{"compound": "an α-In2Se3-type monolayer of Al2SeTe2 (Se-Al-Te-Al-Te from the bottom)", "system": "the polar form is the one with its fourfold metal below, in the reversed form with its fourfold metal above, on the polar form's lattice", "method": "DFT-PBEsol", "remark": "not checked against measurements", "electric potential of the vacuum above relative to the vacuum below [V]": 1.625}
{"compound": "monolayer AgBiP2S6 with a CuInP2S6-type structure", "system": "relaxed from a polar start, dipole up", "method": "HSE06 on r²SCAN+rVV10 geometries", "remark": "not checked against measurements; it has no polar well", "electric potential of the vacuum above relative to the vacuum below [V]": 0.023}
{"compound": "HfS2 monolayer on a polar CuBiP2S6 monolayer", "system": "√3×√3-on-1×1 heterostructure, rotation angle θ = 30°, misfit strain in the polar layer, which is polarized toward the HfS2 on its Cu-containing side", "method": "HSE06-D3(BJ) on r²SCAN+rVV10 geometries", "remark": "not checked against measurements", "electric potential of the vacuum above relative to the vacuum below [V]": 0.350}
{"compound": "monolayer H-MoTe2 on a polar monolayer of α-In2Se3", "system": "2×2 on √3×√3 cells, rotated by 30°, the polar layer strained to fit, the polar layer's dipole towards H-MoTe2, which lies on its fourfold side", "method": "HSE06-D3(BJ) on r²SCAN+rVV10 geometries", "remark": "not checked against measurements", "electric potential of the vacuum above relative to the vacuum below [V]": 1.406}
{"compound": "2D heterojunction of monolayer SnS2 and polar α-In2Se3-structured monolayer Al2Se3", "system": "1×1 on 1×1, polar layer lattice-matched by strain and polarized toward SnS2, contact on its tetrahedral side", "method": "optB86b-vdW", "remark": "not checked against measurements; rough, as the gap is nearly or fully closed", "electric potential of the vacuum above relative to the vacuum below [V]": 0.948}